First-principles data

Ga₅PAs₃Sb (R3m), +2.25% uniaxial deformation along [112̄0] by N12 -> lowest optical phonon at the zone centre (negative if imaginary) 39.93 cm⁻¹
CdAsO₂Cl (P2₁/m) by r²SCAN+D4 -> volume 16.7 Å³/atom
CsAgHgSe₂ (I4̄m2) by HSE06 hybrid DFT -> formation energy -0.63 eV/atom
Mg₂FeH₆ (Fm3̄m) by r2SCAN meta-GGA -> mean electron effective mass 0.92 m_e
Ta₂Ti₃Mn (R3̄m) by r2SCAN meta-GGA -> lattice constant a 5.385 Å, lattice constant c 11.45 Å, density 9.712 g/cm³, mean distance to the nearest neighbour 2.572 Å
Sr3La4O9 (R32), on the lattice of Ba3La4O9 by HSE06 hybrid DFT -> calculated smallest direct gap 4.425 eV
YTaAl4 (F-43m) by rev-vdW-DF2 (remark: doubtful: it includes the strain energy of another functional's geometry) -> formation energy -0.31 eV/atom
ScInBiO₂ (I4mm), under biaxial strain of -2.4% in the (001) plane by MACE-MPA-0 (machine-learned potential) -> energy relative to the unstrained cell 9.579 meV/atom, mean in-plane stress, positive in tension -3.544 GPa
YCd2SbO6 (R3), on the lattice of YCd2BiO6 by r2SCAN meta-GGA -> lowest optical phonon at the zone centre (negative if imaginary) 82.96 cm⁻¹
MnIn (P6/mmm) by DFT-LDA -> net magnetic moment 1.45 μB/atom
CsVCl₆ (R3̄) by PET-OMAD-S (machine-learned potential) -> formation energy -1.32 eV/atom
BaPb₃S₄ (Cmmm) by GGA-PBEsol -> bulk modulus 56 GPa
Ti3Cu2Zn (P4/mmm) by PET-OMat-S (machine-learned potential) (remark: without LO-TO splitting) -> highest zone-center phonon frequency 237 cm-1
Mg₃ZrAg₄ (P4/mmm) by MACE-MPA-0 (machine-learned potential) (remark: without LO-TO splitting) -> highest zone-center phonon frequency 218 cm-1
Mg3PdGa2Al3 (P-62m) by vdW-DF3-opt1 -> calculated band gap 0.00 eV
Ru3Ir (Pmm2) by MS2 -> formation energy -0.05 eV/atom
SiS (Cmc2₁), (010) plane strained biaxially by +3%, remaining dimensions unchanged by PBEsol+D3(BJ) -> energy relative to the unstrained cell 14.28 meV/atom, mean in-plane stress, positive in tension 3.737 GPa
Sr₂WAlO₆ (Fm3̄m) by r2SCAN meta-GGA -> calculated band gap 0.00 eV
Ag₃BiTe₄ (C2/m) by HISS -> calculated band gap 0.00 eV
GaAl₂P₃ (P3m1), +2% uniaxial deformation along [0001] by PET-OMAD-S+D3(BJ) (machine-learned potential) -> energy relative to the unstrained cell 3.476 meV/atom, uniaxial stress, positive in tension 2.818 GPa
Al₄NP₂Bi (Pmm2) by HSE06 hybrid DFT -> density of states within about 0.2 eV of the Fermi level 0.173 states/eV per atom
rutile GeO2 (P42/mnm), +2% uniaxial strain along [110] by B3LYP -> calculated smallest direct gap 3.841 eV; vs lab value: unstrained GeO2 (rutile, P42/mnm): band gap = 4.68 eV
Ga4AlN3As2 (Imm2) by GGA-PBEsol -> lowest optical phonon at the zone centre (negative if imaginary) 67.50 cm⁻¹
Sr₃Ga₂SnGe (Imm2) by GGA-PBEsol -> volume 28.3 Å³/atom